{"compound": "intermetallic RuAl", "space_group": "Pm-3m, No. 221", "system": "cleavage fracture on (311) planes, cleavage between adjacent Ru and Al planes spaced 0.45 Å apart", "method": "r2SCAN", "remark": "r2SCAN probably overstates the clean faces' magnetism", "decohesion energy without relaxation at a separation of 1.4 Å beyond the equilibrium interplanar spacing [J m⁻²]": 3.986, "decohesion energy without relaxation at a separation of 1.9 Å beyond the equilibrium interplanar spacing [J m⁻²]": 4.888, "decohesion energy without relaxation at a separation of 2.6 Å beyond the equilibrium interplanar spacing [J m⁻²]": 5.533, "decohesion energy without relaxation at a separation of 3.6 Å beyond the equilibrium interplanar spacing [J m⁻²]": 5.864, "rigid separation energy in the large-separation limit [J m⁻²]": 5.978}
{"compound": "titanium nitride (TiN)", "space_group": "Fm-3m, No. 225", "system": "cleavage along a (100) plane doped with Al at Ti sites, areal density of Al 2.79 per nm² (1 every 4 planar primitive cells), neutral cell, cut across a 2.12 Å interlayer gap, mixed Ti/N termination on each face", "method": "r2SCAN", "decohesion energy without relaxation at a separation of 2.2 Å beyond the equilibrium interplanar spacing [J m⁻²]": 3.357, "rigid separation energy in the large-separation limit [J m⁻²]": 3.622}
{"compound": "molybdenum silicide (MoSi2)", "space_group": "I4/mmm, No. 139", "system": "cleavage along a (001) plane doped with P at Si sites, C11b structure, 2.44 P per nm² or 1 per 4 primitive cells of the plane, charge-neutral cell, cleaved between atomic planes 1.33 Å apart, Si-terminated on both sides", "method": "r2SCAN", "decohesion energy without relaxation at a separation of 2.2 Å beyond the equilibrium interplanar spacing [J m⁻²]": 4.287, "rigid separation energy in the large-separation limit [J m⁻²]": 4.605}
{"compound": "titanium oxide (TiO2)", "space_group": "P42/mnm, No. 136", "system": "cleavage fracture on (101) planes, rutile-type, interlayer spacing 0.97 Å at the cleavage plane, O as the top layer of each surface", "method": "r2SCAN", "decohesion energy without relaxation at a separation of 1.05 Å beyond the equilibrium interplanar spacing [J m⁻²]": 2.739, "decohesion energy without relaxation at a separation of 1.4 Å beyond the equilibrium interplanar spacing [J m⁻²]": 3.245, "decohesion energy without relaxation at a separation of 1.9 Å beyond the equilibrium interplanar spacing [J m⁻²]": 3.626, "decohesion energy without relaxation at a separation of 2.6 Å beyond the equilibrium interplanar spacing [J m⁻²]": 3.841, "decohesion energy without relaxation at a separation of 3.6 Å beyond the equilibrium interplanar spacing [J m⁻²]": 3.927, "rigid separation energy in the large-separation limit [J m⁻²]": 3.945}
{"compound": "Ir", "space_group": "Fm-3m, No. 225", "system": "(100) cleavage with H occupying interstitial sites on the fracture plane, 1 H per primitive in-plane unit cell (planar density 13.54 × 10¹⁴ cm⁻²), electrically neutral cell, fracture plane between layers originally 1.92 Å apart", "method": "r2SCAN", "decohesion energy without relaxation at a separation of 0.25 Å beyond the equilibrium interplanar spacing [J m⁻²]": 0.261, "decohesion energy without relaxation at a separation of 0.45 Å beyond the equilibrium interplanar spacing [J m⁻²]": 0.674, "decohesion energy without relaxation at a separation of 0.65 Å beyond the equilibrium interplanar spacing [J m⁻²]": 1.086, "decohesion energy without relaxation at a separation of 0.9 Å beyond the equilibrium interplanar spacing [J m⁻²]": 1.502, "decohesion energy without relaxation at a separation of 1.4 Å beyond the equilibrium interplanar spacing [J m⁻²]": 1.980, "decohesion energy without relaxation at a separation of 2.2 Å beyond the equilibrium interplanar spacing [J m⁻²]": 2.268}
{"compound": "intermetallic CuAl2", "space_group": "I4/mcm, No. 140", "system": "cleavage fracture on (001) planes, C16 structure, cut between atomic planes 1.20 Å apart, with Cu outermost on one side and Al on the other", "method": "r2SCAN", "decohesion energy without relaxation at a separation of 1.05 Å beyond the equilibrium interplanar spacing [J m⁻²]": 1.600, "decohesion energy without relaxation at a separation of 1.4 Å beyond the equilibrium interplanar spacing [J m⁻²]": 2.055, "decohesion energy without relaxation at a separation of 1.9 Å beyond the equilibrium interplanar spacing [J m⁻²]": 2.533, "decohesion energy without relaxation at a separation of 2.6 Å beyond the equilibrium interplanar spacing [J m⁻²]": 2.900, "decohesion energy without relaxation at a separation of 3.6 Å beyond the equilibrium interplanar spacing [J m⁻²]": 3.107, "rigid separation energy in the large-separation limit [J m⁻²]": 3.188}
{"compound": "Nb", "space_group": "Im-3m, No. 229", "system": "(110) cleavage with H occupying interstitial sites on the fracture plane, 1 H per 4 primitive in-plane unit cells (planar density 3.24 × 10¹⁴ cm⁻²), electrically neutral cell, fracture plane between layers initially 2.34 Å apart", "method": "r2SCAN", "rigid separation energy in the large-separation limit [J m⁻²]": 4.457}
{"compound": "Co", "space_group": "P63/mmc", "system": "cleavage through a sheet of Hf on Co sites in the (0001) plane, 4.78 Hf per nm² or 1 per 4 primitive cells of the plane, neutral cell, cut between atomic planes 1.98 Å apart", "method": "PBEsol", "decohesion energy without relaxation at a separation of 2.2 Å beyond the equilibrium interplanar spacing [J m⁻²]": 4.525, "rigid separation energy in the large-separation limit [J m⁻²]": 4.917}
{"compound": "Mo", "space_group": "Im-3m", "system": "cleavage through a sheet of Al on Mo sites in the (100) plane, 2.52 Al per nm² or 1 per 4 primitive cells of the plane, neutral cell, cut between atomic planes 1.58 Å apart", "method": "r2SCAN", "remark": "r2SCAN probably overstates the clean faces' magnetism", "rigid separation energy in the large-separation limit [J m⁻²]": 6.960}